CsBiSe<sub>2</sub> (P2<sub>1</sub>/c, No. 14) by r²SCAN+rVV10 → calculated band gap 1.43 eV
Cs<sub>2</sub>(OH)I (P2<sub>1</sub>/m, No. 11) by HSE06 → calculated band gap 4.68 eV
Cs<sub>2</sub>PoI<sub>6</sub> (Fm-3m, No. 225) by HSE06 → calculated band gap 2.18 eV
Cr<sub>2</sub>PdPt (P4/mmm, No. 123) by PBE → calculated band gap 0.00 eV
iridium diphosphide (IrP<sub>2</sub>) (P2<sub>1</sub>/c, No. 14) by HSE06 → calculated band gap 1.16 eV; vs expt.: optical gap = 1.1 eV (298 K)
Li<sub>4</sub>Mo<sub>3</sub>O<sub>8</sub> (R3m, No. 160) by r²SCAN+U → calculated band gap 2.14 eV
CsBaCl3 (Pnma) by HSE06 → calculated band gap 6.70 eV
CuMnF4 (P2/c) by r²SCAN+U → calculated band gap 0.54 eV
CsCl-type cesium fluoride by HSE06 → calculated band gap 7.96 eV; vs expt.: CsF (Fm-3m): band gap = 10.0 eV
Y<sub>3</sub>SbSe<sub>6</sub> (C2/m, No. 12) by HSE06 → calculated band gap 1.79 eV
SiONH (Cc) by HSE06 → calculated band gap 6.51 eV
Li<sub>4</sub>Ge<sub>7</sub>O<sub>16</sub> (R-3m, No. 166) by PBEsol → calculated band gap 2.80 eV
Y<sub>2</sub>RuPd<sub>3</sub>Si<sub>4</sub> (P-4m2, No. 115) by r2SCAN → calculated band gap 0.00 eV
scandium sesquisulfide (Sc<sub>2</sub>S<sub>3</sub>) (Fddd, No. 70) by HSE06 → calculated band gap 1.99 eV; vs expt.: band gap = 2.8 eV
Ba<sub>2</sub>CuOsO<sub>6</sub> (I4/mmm, No. 139) by r²SCANh → calculated band gap 0.72 eV
KAgPdF<sub>6</sub> (F-43m, No. 216) by HSE06 → calculated band gap 3.77 eV